We ran DFT (PBE) on CdNSbSi (space group P3m1) (uniaxially strained by +1.5% along [1-100]) and found that its volume is 21.9 Å³ per atom.

When GeGa2S4 (space group R-3m) is calculated with DFT-LDA, the volume is 18.4 Å³ per atom.